Computed values

When a neutral hydrogen interstitial defect (Hᵢ) in perovskite KO₃Ta (40-atom host supercell) is calculated with PBEsol, the calculated widest DOS gap near the Fermi level E_F is 2.134 eV and the calculated HOMO-LUMO gap is 0.000 eV. When KO3Ta (Pm-3m) is measured, the band gap is 3.5 eV (n-type).
When the (010) Ni₄Pt₃ surface (space group Immm) (5.4 Å thick layer) is calculated with WC, the magnetization M is 0.60 μB/atom.
When O₄Rb₃Tc (space group I-42m) is calculated with PBEsol (remark: doubtful), the directional harmonic mean hole mass ⟨1/m_h*⟩⁻¹ is 4.985 mₑ.
We ran rVV10 on a neutral vacancy on the titanium sublattice (V_{Ti}) (next to 6 Se) in ordered Hf₀.₆Ti₀.₄Se₁.₈Te₀.₂ (space group P3m1) (45-atom host supercell) and found that its average DOS within approximately ±0.4 eV of the Fermi level is 0.265 states/eV per atom.
When Co₂FeNi₂Pt₃ (space group P4mm) is calculated with EAM (force field) (remark: doubtful: it relaxed to a cell whose proportions differ from the given one's by over 8%), the lowest optical-branch frequency at the BZ center (negative for an imaginary mode) is 64.33 1/cm.
When the (100) rutile-type IrO₂ surface (4.5 Å thick layer) is calculated with PBEsol, the average DOS within approximately ±0.2 eV of the Fermi level is 0.935 states/eV per atom.
We ran PBEsol on lithium incorporated on the zinc sublattice (Li_{Zn}) in LaSiZn (space group P6₃/mmc) (1/12 substitution) and found that its average DOS within approximately ±0.4 eV of the Fermi level is 0.638 states/eV per atom.
We ran PBEsol on a thin film exposing the (110) face of Ba₃Ge₄Zn₂ (roughly 8 angstroms thick, using the ordered phase's crystallographic axes, outermost zinc atoms replaced by magnesium) and found that its work function is 2.82 eV.